DFT results

When Zr replacing Si (ZrSi) in beta-Si3N4 (charge -1, spin 1/2, about Cs symmetry, nucleus: Si with 4 N at 1.67 to 1.74 Å, 3.25 Å from the atom with the most spin) is calculated with PBEsol on HSE06 geometries, the site spin magnetisation (Voronoi-cell integration) is 0.005 electrons.
When interstitial C in 4H-SiC (space group P63mc) (4H polytype, charge 0, spin 1, about Cs symmetry, nucleus: Si with 4 C at 1.78 to 1.89 Å, 2.64 Å from the atom with the most spin) is calculated with DD-PBE0 on HSE06 geometries, the site spin magnetisation (Voronoi-cell integration) is 0.056 electrons.
When interstitial Zr in diamond cubic Si (space group Fd-3m) (charge +1, spin 3/2, about Td symmetry, nucleus: Si with 4 Si at 2.35 to 2.36 Å, 5.96 Å from the atom with the most spin, mean of 12 alike) is calculated with HSE06 hybrid DFT, the site spin magnetisation (Voronoi-cell integration) is 0.006 electrons, the s contribution to the site's PAW-sphere spin magnetisation is 0.001 electrons and the PAW-sphere p spin population of the atom is 0.002 electrons.
When C on O's site next to C on O's site in α-quartz SiO2 (space group P3221) (charge +1, spin 1/2, about C1 symmetry, nucleus: Si with 3 O at 1.60 to 1.61 Å and 1 C at 1.87 Å, 1.87 Å from the atom with the most spin) is calculated with PBEsol on HSE06 geometries (remark: this charge is never the stable one), the site spin magnetisation (Voronoi-cell integration) is 0.029 electrons.
When the O–H complex (O_{i}–H_{i}) in polar orthorhombic HfO2 (space group Pca2_1, no. 29) (charge 0, spin 1/2, about C1 symmetry, nucleus: Hf with 7 O at 2.02 to 2.24 Å, 2.08 Å from the atom with the most spin) is calculated with HSE06 hybrid DFT (remark: this charge is never the stable one; the electron may be partly the host's own), the site spin magnetisation (Voronoi-cell integration) is -0.014 electrons, the s contribution to the site's PAW-sphere spin magnetisation is -0.001 electrons, the PAW-sphere p spin population of the atom is -0.001 electrons and the d-projected spin magnetization within the atom's PAW sphere is -0.013 electrons.